DFT results

r²SCAN run on HfNbPd in #129, constrained to the HfNbAg lattice finished: room-temperature resistivity = 33 μΩ·cm
r²SCAN run on ZrWAg in P4/nmm (remark: doubtful) finished: room-temperature resistivity = 24 μΩ·cm
r²SCAN run on TiMoN2 in #38, constrained to the WMoN2 lattice (remark: doubtful) finished: room-temperature resistivity = 42 μΩ·cm
r²SCAN run on Ti2SbS in #160 finished: room-temperature resistivity = 30 μΩ·cm
GGA-PBEsol run on Sc3CuRh2Ga3 in P-62m finished: room-temperature resistivity = 37 μΩ·cm
r²SCAN run on PdAu2Zn in P4mm finished: room-temperature resistivity = 6 μΩ·cm
GGA-PBEsol run on Sc2Zn in I4/mmm, on the lattice of Hf2Zn finished: room-temperature resistivity = 98 μΩ·cm
r²SCAN run on BaIr2P2 in I4/mmm finished: room-temperature resistivity = 39 μΩ·cm
GGA-PBEsol run on AgZn2Al in #59 finished: room-temperature resistivity = 8 μΩ·cm
GGA-PBEsol run on Ti3Cu3SiGe2 in P-62m, on the lattice of Sc3Cu3SiGe2 (remark: doubtful) finished: room-temperature resistivity = 203 μΩ·cm
GGA-PBEsol run on Nb3MoRu2 in #123 finished: room-temperature resistivity = 87 μΩ·cm
GGA-PBEsol run on NiAl2 in #140 finished: room-temperature resistivity = 8 μΩ·cm
r²SCAN run on CdYZn4 in #191, constrained to the MgYZn4 lattice finished: room-temperature resistivity = 20 μΩ·cm
GGA-PBEsol run on Ti2HfSb in #123, constrained to the Ti2NbSb lattice finished: room-temperature resistivity = 46 μΩ·cm
r²SCAN run on ZrHf3Al2C2 in P3m1, on the lattice of ZrNb3Al2C2 finished: room-temperature resistivity = 16 μΩ·cm
GGA-PBEsol run on WPtAu in #107, constrained to the WPtNi lattice finished: room-temperature resistivity = 7 μΩ·cm
GGA-PBEsol run on FeSi-type PdGa, constrained to the PdAl lattice finished: room-temperature resistivity = 13 μΩ·cm
r²SCAN run on MgPt6Zn in #225 finished: room-temperature resistivity = 16 μΩ·cm
r²SCAN run on Mo2Ru3Cu2Rh in #38 finished: room-temperature resistivity = 27 μΩ·cm
r²SCAN run on K2ZrRuO6 in #225 finished: room-temperature resistivity = 16 μΩ·cm
GGA-PBEsol run on W2MoC2Si in #8 finished: room-temperature resistivity = 30 μΩ·cm
r²SCAN run on β-tin in #141, uniaxial [100] strain of -2.4% finished: room-temperature resistivity = 11 μΩ·cm [observed: unstrained Sn (β (white tin), I41/amd): resistivity = 11 μΩ cm (273 K)]
GGA-PBEsol run on Cu5In in #189 finished: room-temperature resistivity = 4 μΩ·cm
GGA-PBEsol run on Ag2Ni3As in #166 finished: room-temperature resistivity = 24 μΩ·cm
GGA-PBEsol run on Sr2LaAl9 in #166 finished: room-temperature resistivity = 35 μΩ·cm
GGA-PBEsol run on Zr3Ti3CoSe2 in #189 finished: room-temperature resistivity = 59 μΩ·cm
GGA-PBEsol run on PdNiGe in #129 finished: room-temperature resistivity = 12 μΩ·cm
r²SCAN run on CaCu2GeSi in I4mm finished: room-temperature resistivity = 9 μΩ·cm
r²SCAN run on Ti2HfNbRu4 in #123 finished: room-temperature resistivity = 14 μΩ·cm
r²SCAN run on VW3CN3 in #187 finished: room-temperature resistivity = 17 μΩ·cm
GGA-PBEsol run on SrCa3Cu in #221 finished: room-temperature resistivity = 17 μΩ·cm
GGA-PBEsol run on D019 MoIr3 finished: room-temperature resistivity = 14 μΩ·cm